DFT results

second intermediate state on the reaction path for In–As bond rupture by HF in water-solvated In(OH)₂(H₂O)-AsH₂ (cluster model for InAs), 6 further explicit waters, etchant at 1 mol/L, a path on which the metal first binds the new group; at this point: with the bond whole and a new group other than water on the metal
functional: ωB97M-V/SMD//B3LYP-D4
In-As Wiberg bond order (bond to the leaving group): 0.48
intrinsic atomic orbital charge on the central In: 1.46 e
intrinsic atomic orbital charge on the leaving As: 0.29 e
In-F Wiberg bond order (new bond): 0.38